Relaxed structures from a DFT study of Be on Ga's site next to In on Ga's site in Ga2O3 (C2/m); on the Ga site with 4 O at a mean 1.84 Å and the Ga site with 6 O at a mean 2.00 Å

They can include metastable forms, forms that only their symmetry keeps from distorting, and reference structures, such as a clean host or a free molecule. Many lattices were held, and may come from another functional. Learned potentials proposed many of the starting structures, and made any amorphous part.

A supercell with the defect (1 Be, 66 Ga, 1 In and 102 O atoms, net moment 1 μB), relaxed in HSE06:
170
Lattice="-3.3507 -4.5598 -11.2842 -1.3888 -12.1593 5.641 -10.8679 6.0797 -5.6454" pbc="T T T"
Ga -13.522 1.52 -15.266
O -13.089 -4.545 -13.481
O -13.074 -1.507 -13.495
O -13.083 1.52 -13.491
Ga -10.163 -3.017 -12.964
Ga -10.174 0.039 -12.94
O -9.189 -4.543 -12.651
O -9.19 -1.495 -12.659
Ga -13.444 -6.062 -12.333
Ga -13.428 -3.014 -12.348
Ga -13.422 0.012 -12.333
O -5.386 -4.557 -11.662
O -11.518 -3.008 -11.672
O -11.52 -5.975 -11.644
O -11.522 0.013 -11.648
O -13.657 -7.561 -10.936
O -7.422 -6.065 -10.937
O -13.568 -4.568 -10.89
O -7.455 -3.04 -10.922
O -13.577 -1.52 -10.927
Ga -5.54 -6.08 -10.25
Ga -11.661 -4.446 -10.3
Ga -11.674 -10.687 -10.228
In -11.654 -7.603 -10.193
Ga -5.573 -3.043 -10.243
Ga -11.685 -1.48 -10.236
Ga -11.688 1.537 -10.234
O -9.623 -7.589 -9.855
O -3.641 -6.079 -9.914
O -9.773 -4.582 -9.891
O -9.771 -1.519 -9.924
O -9.776 1.517 -9.897
Ga -8.711 -9.149 -9.6
Ga -8.691 -6.051 -9.584
Ga -8.791 -3.039 -9.62
Ga -8.788 -0.001 -9.619
O -12.009 -12.191 -9.075
O -5.902 -7.602 -9.09
O -5.907 -4.563 -9.086
O -11.996 -3.012 -9.09
O -5.898 -1.52 -9.078
O -12.028 0.012 -9.075
O -12.027 3.054 -9.086
O -12.052 -9.247 -8.997
O -11.962 -5.895 -8.807
O -8.328 -12.151 -7.847
O -8.335 -9.108 -7.816
O -8.246 -6.064 -7.821
O -8.36 -3.064 -7.843
O -8.338 -0.019 -7.844
Ga -5.463 -10.632 -7.312
Ga -11.537 -9.038 -7.251
Ga -5.47 -7.592 -7.306
Ga -5.455 -4.554 -7.307
Ga -11.544 -3.155 -7.31
Ga -5.427 -1.511 -7.303
Ga -11.553 -0.047 -7.304
Ga -11.563 3.02 -7.317
O -4.476 -12.152 -7.025
O -10.578 -10.602 -6.983
O -4.47 -9.113 -7.013
O -10.646 -7.446 -7.042
Be -11.5 -6.064 -7.029
O -4.468 -6.078 -7.018
O -10.623 -4.708 -6.989
O -4.447 -3.038 -7.025
O -10.589 -1.584 -7.018
O -10.583 1.493 -7.014
O -10.582 4.546 -7.014
Ga -8.67 -13.675 -6.699
Ga -8.678 -10.631 -6.678
Ga -8.732 -7.568 -6.692
Ga -8.717 -4.58 -6.677
Ga -2.531 -3.033 -6.701
Ga -8.681 -1.539 -6.688
Ga -8.67 1.504 -6.687
O -6.787 -13.682 -6.012
O -6.793 -10.632 -6.004
O -12.908 -9.114 -5.996
O -6.793 -7.598 -5.998
O -12.818 -6.08 -6.034
O -6.781 -4.546 -5.999
O -6.778 -1.523 -6.013
O -6.77 1.503 -6.011
O -8.84 -12.157 -5.276
O -8.854 -9.102 -5.276
O -8.829 -6.08 -5.268
O -2.707 -4.558 -5.28
O -8.839 -3.045 -5.276
O -2.69 -1.512 -5.305
O -8.834 -0.009 -5.278
O -8.829 3.029 -5.277
Ga -6.97 -12.15 -4.594
Ga -6.962 -9.103 -4.602
Ga -13.048 -7.581 -4.63
Ga -6.942 -6.081 -4.606
Ga -6.937 -3.047 -4.609
Ga -6.933 -0.011 -4.607
Ga -6.93 3.02 -4.602
O -5.056 -15.215 -4.275
O -5.067 -12.139 -4.278
O -5.046 -9.106 -4.275
O -11.15 -7.611 -4.266
O -5.031 -6.076 -4.271
O -5.025 -3.033 -4.272
O -11.154 -1.518 -4.257
O -5.02 -0.003 -4.277
O -11.156 1.522 -4.27
O -11.142 -4.552 -4.242
Ga -4.124 -13.677 -3.989
Ga -4.077 -10.625 -3.985
Ga -10.171 -9.128 -3.964
Ga -4.049 -7.595 -3.981
Ga -10.174 -6.087 -3.986
Ga -4.045 -4.556 -3.984
Ga -10.16 -3.033 -3.964
Ga -4.023 -1.519 -4
Ga -10.17 0.003 -3.98
Ga -10.169 3.043 -3.986
O -7.299 -10.628 -3.435
O -7.289 -7.594 -3.43
O -7.28 -4.56 -3.443
O -7.283 -1.523 -3.44
O -7.282 1.508 -3.445
O -3.562 -13.676 -2.244
O -3.567 -10.64 -2.23
O -9.715 -9.134 -2.194
O -3.579 -7.604 -2.213
O -9.729 -6.1 -2.21
O -3.599 -4.557 -2.207
O -9.701 -3.029 -2.184
O -3.6 -1.524 -2.215
O -3.589 1.523 -2.214
Ga -6.81 -10.651 -1.666
Ga -6.819 -7.61 -1.661
Ga -6.816 -4.579 -1.678
Ga -6.82 -1.501 -1.671
O -5.806 -12.162 -1.39
O -5.826 -9.128 -1.379
O -5.827 -6.092 -1.374
O -11.972 -4.563 -1.378
O -5.867 -3.038 -1.342
Ga -3.849 -12.159 -1.066
Ga -3.911 -9.126 -1.052
Ga -3.915 -6.088 -1.053
Ga -10.067 -4.582 -1.068
Ga -3.932 -3.04 -1.051
Ga -3.92 0.002 -1.061
Ga -10.06 -7.613 -1.045
O -2.025 -9.134 -0.373
O -8.16 -7.622 -0.36
O -2.027 -6.095 -0.365
O -8.177 -4.646 -0.404
O -2.035 -3.045 -0.372
O -4.072 -10.653 0.341
O -4.071 -4.574 0.35
O -4.084 -7.611 0.358
O -10.224 -6.089 0.364
Ga -2.171 -10.659 1.007
Ga -2.196 -7.611 1.041
Ga -2.189 -4.562 1.033
O -6.404 -9.132 1.364
O -6.398 -6.079 1.375
Ga -5.406 -10.649 1.643
Ga -5.422 -7.61 1.658
O -2.54 -12.16 2.193
O -2.541 -9.133 2.189
O -2.557 -6.078 2.196
Ga -2.084 -12.17 3.965
Ga -2.101 -9.126 3.965
